DFT results

Q: What does r2SCAN give for an isolated P impurity in B2 FeCo (remark: it replaces Fe; with a chemical potential of -0.43 eV for the replaced atom)?
A: The solution energy referenced to the solute's elemental chemical potential is -0.52 eV.

Q: What does r2SCAN give for an isolated Cu impurity in cubic Ir<sub>3</sub>Ge<sub>7</sub> (Im-3m, No. 229) (remark: it replaces Ge; with a chemical potential of 0.0 eV for the replaced atom)?
A: The solution energy referenced to the solute's elemental chemical potential is -0.11 eV.

Q: What does r2SCAN give for an isolated P impurity in orthorhombic Mn<sub>2</sub>CoGe (Imm2, No. 44) (remark: it replaces Ge; with a chemical potential of -0.23 eV for the replaced atom)?
A: The solution energy referenced to the solute's elemental chemical potential is -0.32 eV.

Q: What does r2SCAN give for an isolated Ca impurity in tetragonal ZrCuSiP (P4/nmm, No. 129) (remark: it replaces Zr; with a chemical potential of -2.56 eV for the replaced atom)?
A: The solution energy referenced to the solute's elemental chemical potential is -1.06 eV.

Q: What does r2SCAN give for an isolated Ru impurity in orthorhombic zirconium digermanide (Cmcm, No. 63) (remark: it replaces Ge; with a chemical potential of -0.13 eV for the replaced atom)?
A: The solution energy referenced to the solute's elemental chemical potential is 0.64 eV.

Task: estimate the r2SCAN result for an isolated Sb impurity in orthorhombic nickel monosilicide (Pmmn, No. 59) (remark: it replaces Si; with a chemical potential of -0.16 eV for the replaced atom).
Answer: solution energy referenced to the solute's elemental chemical potential 2.21 eV

Task: estimate the r2SCAN result for an isolated Pd impurity in tetragonal distrontium rhodate (I4/mmm, No. 139) (remark: it replaces Rh; with a chemical potential of -1.28 eV for the replaced atom).
Answer: solution energy referenced to the solute's elemental chemical potential -0.02 eV

Q: What does r2SCAN give for a dilute Si solute in CoPt3 (Pm-3m) (remark: it replaces Co; with a chemical potential of -0.44 eV for the replaced atom)?
A: The solution energy referenced to the solute's elemental chemical potential is -1.03 eV.

Task: estimate the r2SCAN result for an isolated As impurity in orthorhombic Sc<sub>4</sub>GeS<sub>2</sub> (Cmcm, No. 63) (remark: it replaces Ge; with a chemical potential of -2.45 eV for the replaced atom).
Answer: solution energy referenced to the solute's elemental chemical potential -3.49 eV

Q: What does r2SCAN give for an isolated Ag impurity in D019 Mn<sub>3</sub>Ge (remark: it replaces Ge; with a chemical potential of -0.48 eV for the replaced atom)?
A: The solution energy referenced to the solute's elemental chemical potential is 0.72 eV.

Task: estimate the r2SCAN result for an isolated Pd impurity in cubic tungsten (Pm-3n, No. 223) (remark: it replaces W).
Answer: solution energy referenced to the solute's elemental chemical potential 0.68 eV, solute misfit volume -2.3 Å³ per solute atom and E<sub>bind</sub> of the solute with its most strongly bound neighboring vacancy 0.37 eV

Q: What does r2SCAN give for the dilute point defect B<sub>Ge</sub> in TiSi2-type titanium digermanide (remark: with a chemical potential of 0.0 eV for the replaced atom)?
A: The solution energy referenced to the solute's elemental chemical potential is 1.75 eV.

Task: estimate the r2SCAN result for an isolated Cu impurity in orthorhombic CoPd (Cmcm, No. 63) (remark: it replaces Co; with a chemical potential of 0.0 eV for the replaced atom).
Answer: solution energy referenced to the solute's elemental chemical potential 0.03 eV

Task: estimate the r2SCAN result for an isolated Nb impurity in cubic Ce<sub>3</sub>In (Pm-3m, No. 221) (remark: it replaces Ce; with a chemical potential of -0.15 eV for the replaced atom).
Answer: solution energy referenced to the solute's elemental chemical potential 1.09 eV

Task: estimate the r2SCAN result for a dilute Sc solute on Hf's site in rock-salt HfN (Fm-3m) (remark: with a chemical potential of -1.16 eV for the replaced atom).
Answer: solution energy referenced to the solute's elemental chemical potential -2.19 eV

Task: estimate the r2SCAN result for an isolated In impurity in rock-salt titanium nitride (Fm-3m, No. 225) (remark: it replaces Ti; with a chemical potential of -2.86 eV for the replaced atom).
Answer: solution energy referenced to the solute's elemental chemical potential 3.08 eV

Q: What does r2SCAN give for an isolated As impurity in monoclinic TiGeSi (C2/c, No. 15) (remark: it replaces Si; with a chemical potential of -0.27 eV for the replaced atom)?
A: The solution energy referenced to the solute's elemental chemical potential is -0.45 eV.

Task: estimate the r2SCAN result for an isolated Cu impurity in cubic Re<sub>3</sub>As<sub>7</sub> (Im-3m, No. 229) (remark: it replaces As; with a chemical potential of 0.0 eV for the replaced atom).
Answer: solution energy referenced to the solute's elemental chemical potential -1.20 eV

Task: estimate the r2SCAN result for an isolated Se impurity in ε-Ag<sub>3</sub>Sn (Pmmn, No. 59) (remark: it replaces Sn; with a chemical potential of 0.0 eV for the replaced atom).
Answer: solution energy referenced to the solute's elemental chemical potential 0.01 eV

Q: What does r2SCAN give for an isolated Cu impurity in tetragonal La<sub>2</sub>BiO<sub>2</sub> (I4/mmm, No. 139) (remark: it replaces Bi; with a chemical potential of -1.52 eV for the replaced atom)?
A: The solution energy referenced to the solute's elemental chemical potential is 0.65 eV.

Task: estimate the r2SCAN result for a dilute Al solute in RuO2 (P42/mnm) (remark: it replaces Ru; with a chemical potential of -1.38 eV for the replaced atom).
Answer: solution energy referenced to the solute's elemental chemical potential -5.91 eV

Q: What does r2SCAN give for an isolated Ir impurity in Heusler Co<sub>2</sub>MnSi (Fm-3m, No. 225) (remark: it replaces Co; with a chemical potential of -0.57 eV for the replaced atom)?
A: The solution energy referenced to the solute's elemental chemical potential is -0.72 eV.

Task: estimate the r2SCAN result for an isolated Co impurity in cubic YCu<sub>6</sub>O<sub>8</sub> (Fm-3m, No. 225) (remark: it replaces Cu; with a chemical potential of -0.44 eV for the replaced atom).
Answer: solution energy referenced to the solute's elemental chemical potential -1.22 eV

Task: estimate the r2SCAN result for a dilute Al solute in orthorhombic NiGe (Pnma) (remark: it replaces Ge; with a chemical potential of -0.23 eV for the replaced atom).
Answer: solution energy referenced to the solute's elemental chemical potential -0.68 eV

Q: What does r2SCAN give for an isolated Ge impurity in rhombohedral Sc<sub>8</sub>C<sub>4</sub>N (R-3m, No. 166) (remark: it replaces N; with a chemical potential of -4.0 eV for the replaced atom)?
A: The solution energy referenced to the solute's elemental chemical potential is -0.60 eV.

Task: estimate the r2SCAN result for an isolated Al impurity in hexagonal ScNiSn (P-62m, No. 189) (remark: it replaces Sn; with a chemical potential of -0.47 eV for the replaced atom).
Answer: solution energy referenced to the solute's elemental chemical potential -0.53 eV

Q: What does r2SCAN give for a dilute Mo solute in Ni3Cu (Pm-3m) (remark: it replaces Cu; with a chemical potential of 0.0 eV for the replaced atom)?
A: The solution energy referenced to the solute's elemental chemical potential is -0.45 eV.

Task: estimate the r2SCAN result for an isolated Ru impurity in cubic YMgCu<sub>4</sub> (F-43m, No. 216) (remark: it replaces Cu; with a chemical potential of -0.24 eV for the replaced atom).
Answer: solution energy referenced to the solute's elemental chemical potential 0.01 eV

Task: estimate the r2SCAN result for an isolated Mn impurity in L12 FeNi<sub>3</sub> (remark: it replaces Fe; with a chemical potential of -0.51 eV for the replaced atom).
Answer: solution energy referenced to the solute's elemental chemical potential -0.94 eV

Task: estimate the r2SCAN result for the dilute point defect F<sub>P</sub> in tetragonal MgPd<sub>5</sub>P (P4/mmm, No. 123) (remark: with a chemical potential of -2.25 eV for the replaced atom).
Answer: solution energy referenced to the solute's elemental chemical potential -0.30 eV

Q: What does r2SCAN give for an isolated Al impurity in anti-CdI2-type silver subfluoride (remark: it replaces Ag; with a chemical potential of -0.2 eV for the replaced atom)?
A: The solution energy referenced to the solute's elemental chemical potential is -3.03 eV.

Task: estimate the r2SCAN result for an isolated P impurity in orthorhombic ordered TiGe<sub>0.5</sub>Si<sub>1.5</sub> (C222<sub>1</sub>, No. 20) (remark: it replaces Ge; with a chemical potential of 0.0 eV for the replaced atom).
Answer: solution energy referenced to the solute's elemental chemical potential -0.73 eV